Simulation summary

La1 Ni10 Sc1 [Pmmm], neutral C in an interstitial position, supercell of 24 atoms
functional: WC
DOS within ~0.4 eV of EF: 1.169 states/eV per atom
spin polarisation near the Fermi level: -11.53 %
net spin magnetic moment per cell: 2.224 Bohr magnetons
maximum spin magnetic moment on a single atom: 0.193 Bohr magnetons